First-principles data

| Formula | Space group | Method | Result |
|---|---|---|---|
| LuMn2B2 | I4/mmm, No. 139 | GGA-PBE | mean atomic volume 11.3 A^3/atom |
| NbI4 | Cc | HSE | calculated band gap Eg 0.88 eV |